Calculated properties

Calculations on Zr<sub>2</sub>Ge in I4/mcm with DFT-r2SCAN (remark: without LO-TO splitting) yield a highest zone-center phonon of 258 cm⁻¹.

With rSCAN, we obtain for AlBAsSb in Pmm2 a density of states within about 0.2 eV of the Fermi level of 0.036 states/eV per atom.

With PET-MAD-S 1.6 (machine-learned potential), we obtain for MgYCuGa in F-43m a bulk modulus of 61 GPa.

With DFT-PBEsol, we obtain for K2MgZn2Se4 in C2/m a shear modulus (Hill average) of 17.27 GPa, a Young's modulus (Hill average) of 43.66 GPa, a highest zone-centre vibration of the computed cell of 277.4 cm⁻¹, a Poisson's ratio (Hill average) of 0.264, a longitudinal speed of sound in a polycrystal of 3.609 km/s and a transverse speed of sound in a polycrystal of 2.042 km/s.

With DFT-PBEsol, we obtain for Li<sub>3</sub>PO<sub>4</sub> in I-42m a static dielectric constant of 5.7.

With rVV10, we obtain for Pt<sub>3</sub>S<sub>4</sub>Se<sub>2</sub> in P3m1 a formation energy of -0.42 eV per atom.

Calculations on TaWN in P31m with DFT-PBEsol yield a theoretical band gap of 0.00 eV.

With mBEEF, we obtain for HfSiO<sub>4</sub> in I4<sub>1</sub>/a (on the lattice of TiSiO4) a theoretical smallest direct gap of 5.930 eV.

Calculations on K5H4F in R-3m with DFT-HSE06 yield a theoretical smallest direct gap of 4.752 eV.

Calculations on B2NP in P-4m2 (+0.8% biaxial strain in the (001) plane) with DFT-PBEsol yield a volume of 8.7 Å³ per atom.

Calculations on Mo<sub>2</sub>Ru<sub>3</sub>Al in P4/mmm with mBEEF yield a theoretical band gap of 0.00 eV.

Calculations on Y<sub>2</sub>ZrAl<sub>6</sub> in P6/mmm with PBEsol+SOC yield a theoretical band gap of 0.00 eV.

With DFT-PBEsol, we obtain for CrB-type YGe a volume of 22.0 Å³ per atom.

Calculations on NiRh2Ga3 in P4/mmm with DFT-PBEsol yield an elastic constant C33 of 234.6 GPa, an elastic constant C44 of 81.54 GPa, a Drude plasma energy (mean over directions) of 4.931 eV, a Drude plasma energy (in the basal plane) of 5.243 eV, a Drude plasma energy (along c) of 4.237 eV and a resistivity times mean free path, ρλ (mean over directions) of 11.89 10⁻¹⁶ Ω m².

Calculations on RbLaO<sub>2</sub> in R3m with DFT (LDA) yield a formation energy of -2.88 eV per atom.

Calculations on Mo<sub>2</sub>Al in I4/mmm with DFT-HSE06 yield a theoretical band gap of 0.00 eV.